First-principles data

Calculations on Pm-3m SrTiO3(110) on P21/m ZrSe3(001) with r2SCAN+rVV10 yield a work per unit area to separate the interface into two free surfaces of 0.374 J m-2, a shortest interfacial contact distance of 3.35 Å and an interface dipole of 0.198 eV. With r2SCAN+rVV10, we obtain for I4/mmm Pt2Si(101) on P63/mmc Ru(0001) a work per unit area to separate the interface into two free surfaces of 3.45 J m-2, a shortest interfacial contact distance of 2.55 Å and an interfacial contact potential of 0.0497 eV. With r2SCAN+rVV10, we obtain for Fm-3m Ni(111) on P63/mmc MoSe2(0001) (remark: this method failed a lab check: work of separation) a work per unit area to separate the interface into two free surfaces of 1.23 J m-2. With r2SCAN+rVV10, we obtain for hexagonal Ti(0001) deposited on orthorhombic BeSiN2(010), lattice match 4 (remark: this method failed a lab check: work of separation) a work per unit area to separate the interface into two free surfaces of 3.42 J m-2. With r2SCAN+rVV10, we obtain for hexagonal NbN(10-10) deposited on hexagonal Er(10-10), lattice match 4 a work per unit area to separate the interface into two free surfaces of 3.00 J m-2, a shortest interfacial contact distance of 2.17 Å and an interfacial contact potential of 2.10 eV. With r2SCAN+rVV10, we obtain for P63/mmc Co(10-11) on I-42d CdSnAs2(110) (remark: this method failed a lab check: work of separation) a work per unit area to separate the interface into two free surfaces of 2.15 J m-2. Calculations on cubic PrPt2(110) deposited on tetragonal TaRu(101) with r2SCAN+rVV10 yield a work per unit area to separate the interface into two free surfaces of 3.72 J m-2, a shortest interfacial contact distance of 2.47 Å and an interfacial contact potential of -1.29 eV. With r2SCAN+rVV10, we obtain for cubic ThO2(110) deposited on tetragonal CuInS2(101), lattice match 2 a work per unit area to separate the interface into two free surfaces of 0.820 J m-2, a shortest interfacial contact distance of 2.02 Å and an interface dipole of -1.71 eV.